First-principles data

| formula | space group | system | theory | remark | result |
|---|---|---|---|---|---|
| germanium telluride (GeTe) | No. 160 | polar rhombohedral structure, in compression along [2-1-10], other stresses relaxed | r2SCAN | not checked against measurements; approximate; only a few wavevectors were tested | true stress at the first instability (by a soft phonon) 8.43 GPa; engineering compressive strain at the first instability 12.9 % |
| iridium oxide (IrO2) | No. 136 | rutile-type, (110)[001] shear, all other stress components relaxed | r2SCAN | not checked against measurements; approximate; only a few wavevectors were tested | true stress at the first instability (an elastic one) 29.5 GPa; engineering shear strain at the first instability 28.6 % |
| iron monoaluminide (FeAl) | No. 221 | under [100] uniaxial tensile stress | r2SCAN | not checked against measurements; a lower, probably false magnetic state was set aside; run without spin, though a magnetic state lies lower at the highest stress; approximate; only a few wavevectors were tested | true stress at the first instability (by a soft phonon) 9.30 GPa; engineering tensile strain at the first instability 5.4 % |